Simulation summary

compound, system, functional, remark, DOS at the Fermi level in cation layer 1 [per eV per cation], DOS at the Fermi level in cation layer 2 [per eV per cation], DOS at the Fermi level in cation layer 3 [per eV per cation], DOS at the Fermi level in cation layer 4 [per eV per cation], DOS at the Fermi level in cation layer 5 [per eV per cation], DOS at the Fermi level in cation layer 6 [per eV per cation]
a shorted capacitor of polar (Pca21) Hf0.5Zr0.5O2 (001) between Ti-ended TiN(111) electrodes, "8 cation planes thick, ordered alloy, rock-salt TiN strained to fit the film, abrupt single-domain model, polarization counted from cubic fluorite, with 1/2 O added and 1/2 H added for each outermost cation at its top interface, polarized toward the top interface, planes counted from the interface that the polarization points away from", r²SCAN+rVV10, not checked against measurements, 0.23, 0.012, 0.0015, 0.00016, 0.00021, 0.0027